With r2SCAN meta-GGA, we obtain for Na2LiTlI4 in Cmmm (+1% biaxial strain in the (010) plane, other dimensions held) (remark: without LO-TO splitting) a highest zone-center phonon of 178 cm⁻¹.